Calculated properties

At the transition-state theory on r2SCAN+rVV10 level, the etch step (*O)2Si(OH)2 + HF(g) + HF(g) → (*O)2SiF(OH) + HF(g) + H2O(g) (HF replacing OH, with a second HF as the proton's relay) on α-quartz SiO$_2$(0001) with 9.7 Q2 silanols (OH groups) per nm² (1.44 nm² cell) (remark: this method missed its lab check on barriers; the products lie above the transition state) shows a log10 of the rate constant of crossing the barrier in s⁻¹ (from the adsorbed state, 25 °C) of -0.8, a log10 of the rate constant of crossing the barrier in s⁻¹ (from the adsorbed state, 250 °C) of 4.6 and a log10 of the rate constant of crossing the barrier in s⁻¹ (from the adsorbed state, 600 °C) of 7.4.
According to transition-state theory on rev-vdW-DF2//r2SCAN+rVV10, the etch step (*N)2(*NH)SiF + HF(g) → (*N)(*NH)SiF2 + *NH (HF breaking the Si-N back bond (to *N)) on amorphous Si$_3$N$_4$ with NH$_2$ and NH surface densities of 4.3 and 4.3 nm⁻² (at the Si that starts bonded to F at 1.61, N at 1.70, N at 1.78 and N at 1.82 Å, whose 1.78 Å bond breaks, 1.16 nm² cell) (remark: r2SCAN+rVV10 missed its lab check on barriers; a higher saddle may lie on the way; a proton is already shared or passed in the adsorbed state; its edge-sharing tetrahedra may be unusually reactive; one patch of a glass that a learned potential made; one site of one small amorphous model; the surface is metastable, as it has a lower form) has a log10 of the rate constant of crossing the barrier in s⁻¹ (from the adsorbed state, 25 °C) of -11.6, a log10 of the rate constant of crossing the barrier in s⁻¹ (from the adsorbed state, 250 °C) of -1.1 and a log10 of the rate constant of crossing the barrier in s⁻¹ (from the adsorbed state, 600 °C) of 4.5.